As$_2$Sb$_2$SeTe$_2$S$_3$, freestanding sheet by MACE-MPA-0 (machine-learned potential) (remark: doubtful: the cell and its end members may not have kept one structure) → energy of mixing from As2Sb2SeTe5 and As2Sb2SeS5 as such sheets 36.85 meV/atom
As2S4Sb2SeTe, two-dimensional structure by MACE-MPA-0 (machine-learned potential) (remark: doubtful: it relaxed to a cell whose proportions differ from the given one's by over 8%) → energy of mixing from As2Sb2SeTe5 and As2Sb2SeS5 as such sheets 26.87 meV/atom